Simulation summary

1. Sn2SeS [P4/mmm]: HSE06 (remark: doubtful: it includes the strain energy of another functional's geometry) alloy formation enthalpy from the Fm-3m parent compounds SnSe and SnS 12.64 meV atom⁻¹